orthorhombic Co3FeCr2Ta6 (Immm); r2SCAN; net magnetization 0.42 μB per atom